DFT results

With r2SCAN meta-GGA, we obtain for LaPdAuZn in R3m a lowest zone-center optical phonon frequency (negative if imaginary) of 79.35 cm-1.

With optB88-vdW, we obtain for Ti6Nb2Pd3Pt in I4mm a density of states within about 0.4 eV of the Fermi energy of 1.249 states/eV per atom.